Calculations on SrCa₂MoN₄ [Pmn2₁, orthorhombic] (at p = 4 GPa) with DD-r2SCANH yield a calculated Eg of 4.00 eV. With r2SCAN meta-GGA, we obtain for Ga₂Al₂PSb₃ [P1, triclinic] a calculated Eg of 1.12 eV. Calculations on Ga4TeSe3 [Cm] (+0.8% uniaxial strain along [010]) with PBEsol0 yield a calculated Eg of 2.03 eV. Calculations on FeCoPtNi [P2/m, monoclinic] (under biaxial strain of +2% in the (100) plane, other dimensions fixed) with vdW-DF-C09 yield a calculated Eg of 0.00 eV. With r2SCAN meta-GGA, we obtain for Ni₃AlSi₂ [P4/mmm, tetragonal] (at p = 2.5 GPa) a calculated Eg of 0.00 eV. Calculations on Co2GaGe [Fm-3m] (+1.5% uniaxial strain along [111]) with PBEsol+DMFT yield a calculated Eg of 0.00 eV. With HSE06 hybrid DFT, we obtain for Cr₂AuSe₄ [Fd3̄m, cubic] (AFM ↑↑↓↓) a calculated Eg of 0.00 eV. Calculations on C₁₂H₆N₂O₂S₂ [P2₁/c, monoclinic] with DFT-LDA yield a calculated Eg of 0.99 eV. With HSE06 hybrid DFT, we obtain for SrZn3Ga [I4mm] (+1.5% biaxial strain in the (110) plane) a calculated Eg of 0.00 eV. With HSE06 hybrid DFT, we obtain for TiSn4C5 [P3m1] a calculated Eg of 1.55 eV. Calculations on MgCd₃O₄ [Cmmm, orthorhombic] (P2/m configuration) with r2SCAN0 yield a calculated Eg of 2.40 eV. Calculations on PbHgS2 [P3m1] with HSE06 hybrid DFT yield a calculated Eg of 1.38 eV.